r2SCAN predicts that C15b Laves phase MgCu4Sn has a mass per unit volume of 7.74 g/cc, an E_compound − E_competing phases of -24 meV/atom, a crystal binding energy relative to isolated atoms of 3.53 eV atom⁻¹ and a total density of states (TDOS) at EF of 0.13 per eV per atom.
PBE gives La2Os intermetallic (Pnnm) a mass per unit volume of 7.86 g/cc, an E_compound − E_competing phases of 55 meV/atom, a crystal binding energy relative to isolated atoms of 5.72 eV atom⁻¹ and a total density of states (TDOS) at EF of 0.36 per eV per atom.
r2SCAN predicts that BeB10C4 (C2) has a mass per unit volume of 2.59 g/cc, an E_compound − E_competing phases of 131 meV/atom and a crystal binding energy relative to isolated atoms of 6.42 eV atom⁻¹.
r2SCAN+rVV10 gives Be4GaAsTe4 (R3m) a mass per unit volume of 5.11 g/cc, an E_compound − E_competing phases of 8 meV/atom and a crystal binding energy relative to isolated atoms of 3.61 eV atom⁻¹.
r2SCAN+rVV10 gives Cu2B3N3I2 (P321) a mass per unit volume of 4.42 g/cc and a crystal binding energy relative to isolated atoms of 5.32 eV atom⁻¹.
r2SCAN predicts that NiSi3P (P-3m1) has a mass per unit volume of 3.41 g/cc, an E_compound − E_competing phases of 82 meV/atom, a crystal binding energy relative to isolated atoms of 4.61 eV atom⁻¹ and a total density of states (TDOS) at EF of 0.22 per eV per atom.
r2SCAN predicts that RbIr2As2 (rubidium iridium arsenide) (I4/mmm) has a mass per unit volume of 9.04 g/cc, a crystal binding energy relative to isolated atoms of 4.69 eV atom⁻¹ and a total density of states (TDOS) at EF of 0.25 per eV per atom.
r2SCAN+rVV10 gives LiYTe2 (R-3m) a mass per unit volume of 5.11 g/cc and a crystal binding energy relative to isolated atoms of 4.27 eV atom⁻¹.
r2SCAN gives Ni2InGa2 intermetallic (P-3m1) a mass per unit volume of 8.29 g/cc, an E_compound − E_competing phases of 10 meV/atom, a crystal binding energy relative to isolated atoms of 3.83 eV atom⁻¹ and a total density of states (TDOS) at EF of 0.27 per eV per atom.
PBEsol predicts that Ba2IrPt2 (Cmce) has a mass per unit volume of 11.76 g/cc and a total density of states (TDOS) at EF of 0.87 per eV per atom.
r2SCAN+rVV10 gives Y2H3S (P4/nmm) a mass per unit volume of 4.39 g/cc, an E_compound − E_competing phases of 43 meV/atom, a crystal binding energy relative to isolated atoms of 4.41 eV atom⁻¹ and a total density of states (TDOS) at EF of 0.18 per eV per atom.
r2SCAN predicts that Hf2Ga3 intermetallic (Fdd2) has a mass per unit volume of 10.83 g/cc, an E_compound − E_competing phases of -18 meV/atom, a crystal binding energy relative to isolated atoms of 4.81 eV atom⁻¹ and a total density of states (TDOS) at EF of 0.42 per eV per atom.
r2SCAN gives LaRhGe2 (Cmcm) a mass per unit volume of 7.77 g/cc, a crystal binding energy relative to isolated atoms of 5.21 eV atom⁻¹ and a total density of states (TDOS) at EF of 0.442 per eV per atom.
PBE gives PrMg2 (Fd-3m) a mass per unit volume of 3.80 g/cc, an E_compound − E_competing phases of 15 meV/atom and a total density of states (TDOS) at EF of 1.05 per eV per atom.
r2SCAN predicts that ThMg2 intermetallic (Fd-3m) has a mass per unit volume of 5.97 g/cc, an E_compound − E_competing phases of 2 meV/atom, a crystal binding energy relative to isolated atoms of 3.12 eV atom⁻¹ and a total density of states (TDOS) at EF of 0.83 per eV per atom.
r2SCAN gives KNaGdNbO5 (P4/nmm) a mass per unit volume of 4.95 g/cc and a crystal binding energy relative to isolated atoms of 5.86 eV atom⁻¹.